First-principles data

1. WMoS2Te2 (P3m1, No. 156), neutral tellurium vacancy defect (next to 3 Mo), supercell of 24 atoms: PBE net spin magnetic moment per cell 0.000 Bohr magnetons, max. atomic spin moment ms 0.000 Bohr magnetons
2. MgZn3Cl8 (P1): PBEsol me* 0.46 m0
3. HfSnO4 (C2/m): r²SCAN volume 13.8 Å3/atom
4. rhombohedral aluminum carbide (11-20) surface (R-3m, No. 166), thickness t = 8.4 Å: PBE average nearest-neighbor distance 1.967 Å, separation of the film's two opposite outermost atomic planes 6.904 Å, shortest interatomic distance 1.927 Å
5. B2PN, freestanding sheet: MACE-MPA-0+D3(BJ) (machine-learned potential) (remark: doubtful: the cell and its end members may not have kept one structure) ΔE_mix vs. isostructural 2D BN and 2D BP 426.9 meV/atom
6. Ce2O3 (P-3m1), (0001) surface, 17.8 Å film: PBEsol average nearest-neighbor distance 2.356 Å, separation of the film's two opposite outermost atomic planes 16.12 Å, shortest interatomic distance 2.290 Å
7. Nb4CoP (P4/mcc, No. 124), neutral cobalt vacancy defect, supercell of 24 atoms: PBEsol electronic density of states near the Fermi level (within about 0.4 eV) 0.954 states/eV per atom
8. InGaAlAs3 (11-20) surface (P3m1, No. 156), thickness t = 4.1 Å: PBE+D3(BJ) (remark: doubtful: it includes the strain energy of another functional's geometry) γ_surf 0.65 J/m2